First-principles data

Crystal; System; Theory; Remark; ΔH‡ (298 K, singlet path, vs. separated reactants) [kJ/mol]
gas-phase ligand exchange Rh(Me-amd)(CO)2 + GeH4 → RhH(CO)2 + GeH3N(C(CH3)(NCH3))(CH3); Me-amd: N,N'-dimethylacetamidinate; ωB97M-V//ωB97X-D3(BJ); "not checked against measurements; the saddle lies below the separated products"; 56.4
gas-phase reaction TaH3(CH3O)2 + H2 → TaH4(CH3O) + CH3OH; -; PW6B95-D3(BJ)//ωB97X-D3(BJ); "the same calculation in ωB97M-V missed its lab check on activation energies; the saddle lies below the separated products"; 147.2